Formula  Symmetry  Case  Theory  Result
NbS2  -  two-dimensional crystal  r2SCAN meta-GGA  electronic density of states near the Fermi level (within about 0.2 eV) 0.630 states/eV per atom
trigonal Al3Co4Ti2  P-3m1  -  HSEsol  electronic density of states near the Fermi level (within about 0.2 eV) 0.206 states/eV per atom; spin polarisation in the vicinity of the Fermi level 98.25 %; maximum atom-resolved spin moment 1.645 μB